First-principles data

monoclinic intermetallic Ni2Ru (C2/m); r2SCAN; B0 245 GPa
monoclinic potassium dysprosium chloride (KDy2Cl7) (P21/c); r2SCAN+rVV10; B0 21 GPa
triclinic calcium vanadium oxide (CaV2O4) (P1); r2SCAN+U; B0 152 GPa
rhombohedral La(HCO2)3 (R3m); r2SCAN; B0 76 GPa
orthorhombic scandium iron germanide (Sc2FeGe2) (Pbam); r2SCAN; B0 100 GPa
monoclinic europium cadmium arsenide (Eu2Cd2As3) (C2/m); r2SCAN+rVV10; B0 55 GPa
rhombohedral intermetallic La3ScAl8 (R3m); r2SCAN; B0 74 GPa
monoclinic intermetallic Sr2ZnGa (P21/m); r2SCAN; B0 30 GPa